Task: estimate the DFT-r2SCAN result for the Al-terminated θ-CuAl2(110) / about 10 Å of melt-quenched TiN / Al-terminated θ-CuAl2(110) junction (lowest-energy of 3 small samples, layers listed bottom to top, close-packed rows parallel) (remark: this method missed its lab check; a learned potential made the glass).
Answer: rigid work of separation (at the weakest rigid cut) 2.18 J/m², relaxed work of separation (at the weakest rigid cut) 1.72 J/m², rigid work of separation (between the lower CuAl2 and the TiN) 2.18 J/m² and rigid work of separation (between the TiN and the upper CuAl2) 2.49 J/m²

Q: What does HSE06 on r²SCAN geometries give for an O atom (bonded to 2 In and 1 Zn; 3.65 Å from the defect) at an O vacancy holding one H (charge -1; as H on metal; the missing O was bonded to 2 In and 1 Zn; nearest metals In at 1.9 Å, In at 2.0 Å, In at 2.6 Å, Ga at 3.2 Å and Ga at 3.3 Å) in InGaZnO4 (amorphous, quench rate = 270 K/ps) (remark: such values missed their lab check; a learned potential made the glass; metals trap two of the electrons, and in HSE06 such forms are almost never as stable as charge +1; includes a lasting rearrangement of the glass)?
A: The quadrupole coupling C_Q of ¹⁷O is 4.42 MHz.